{"compound": "ruthenium aluminide (RuAl)", "space_group": "#221", "system": "randomly distributed Zn_Ru substitutional defects, 2.8 per 100 lattice sites, or 6% of the Ru sites", "method": "DFT-PBEsol", "root-mean-square displacement of the atoms from their lattice sites [Å]": 0.06, "largest principal strain against the perfect crystal at equal volume (in any cell, uncertain by up to 2 points) [%]": 0.3}